hexagonal UPt3 (space group P63/mmc), (0001) facet, 7.4 Å film / HSE06 / magnetic moment 0.43 μB/atom
trigonal NaTl2CrCl6 (space group P-3m1), (11-20) facet, 13.8 Å film / PBEsol / magnetic moment 0.30 μB/atom
monoclinic Li3OsO4 (space group C2/m), (010) facet, 7.2 Å film / r²SCAN+D3(BJ) (remark: not the ground state) / magnetic moment 0.14 μB/atom
tetragonal CrMn2Si (space group P4/mmm), (110) facet, 5.9 Å film / WC (remark: doubtful) / magnetic moment 0.35 μB/atom
monoclinic V2MnBr6 (space group C2/m), isolated sheet, 2 layers / r²SCAN (remark: not the ground state) / magnetic moment 1.22 μB/atom
L12 DyAl3, (111) facet, 7.3 Å film / PBEsol / magnetic moment 1.26 μB/atom
orthorhombic Fe6Co6NiPt (space group Amm2) / PBEsol / magnetic moment 1.82 μB/atom
FePdP (space group P4/nmm), (100) surface, 10.8 Å film / PBEsol / magnetic moment 0.24 μB/atom
CoAl2TeO8 (space group Cmmm), (100) surface, 9.2 Å film / HSE06 / magnetic moment 0.08 μB/atom
monoclinic Sc2FeSi2 (space group C2/m), (010) facet, 5.9 Å film / HISS / magnetic moment 0.45 μB/atom
monoclinic MnAu6Ag2 (space group C2/m) / MS-B86bl / magnetic moment 0.50 μB/atom
orthorhombic BaDy2NiO5 (space group Immm), (100) facet, 5.6 Å film / PBEsol (remark: doubtful) / magnetic moment 1.26 μB/atom